r²SCAN predicts that the (Hf_Al + Zr_Al) complex in 2H-AlN (in its lowest form at each charge) (remark: not checked against measurements) has a relaxation volume ΔV_rel of the 0 charge state of 17.8 Å^3, a rate of change of formation energy with (001) in-plane biaxial tensile strain at charge 0 of -516 meV/% and a strain coefficient of the formation energy for uniaxial stress along [100], tension positive, charge state q = 0 of -184 meV/%.

r²SCAN gives an O atom (bonded to 1 In, 2 Ga and 1 Zn; to 1 In and 2 Ga without the defect; 3.30 Å from the defect) at an O vacancy (charge +2; the missing O was bonded to 1 In and 2 Ga; nearest metals Ga at 2.4 Å, In at 2.5 Å, Ga at 2.5 Å, Zn at 2.9 Å and Zn at 3.3 Å) in amorphous In-Ga-Zn-O (In:Ga:Zn = 1:3:2) (remark: not checked against measurements; a learned potential made the glass; without the cell's charged background, about 0.2 eV higher per unit of positive charge; with the core hole its sign may differ) an initial-state O 1s core-level shift (CLS) from the mean O binding energy in the defect-free film of 0.21 eV and a defect-induced initial-state shift in the O 1s binding energy of the same atom of 0.14 eV.

transition-state theory with Eckart tunneling on PBE0-D3(BJ)//ωB97X-D3(BJ) predicts that the gas-phase oxidative-addition pathway from Pt(CH3)2(CO)2 + CH4 to PtH(CH3)3(CO)2 (remark: the same calculation in ωB97M-V missed its lab check on rates; may be far slower at low pressure) has a log10 k at 100 °C (high-pressure limit, k in cm³ molecule⁻¹ s⁻¹) of -45.0, a log10 k at 200 °C (high-pressure limit, k in cm³ molecule⁻¹ s⁻¹) of -38.2, a log10 k at 300 °C (high-pressure limit, k in cm³ molecule⁻¹ s⁻¹) of -33.8 and a log10 k at 400 °C (high-pressure limit, k in cm³ molecule⁻¹ s⁻¹) of -30.6.

r2SCAN+rVV10 gives a gain peak (mostly the twist of CH2 bonded to C and Si) in the infrared difference spectrum (after less before, reacting groups only, field normal to the surface, 20 cm-1 line width) of the step Si-H* + Si(nPr)Cl3 → Si-Si(nPr)Cl2* + HCl on (2×1)-reconstructed Si(100) surface with each dimer atom capped by a single H (1.2 nm² cell) (remark: not checked against measurements; the product may have lower forms) an integrated absorption intensity A gained per cell, as for one IR line of equal height of 1.0 km/mol.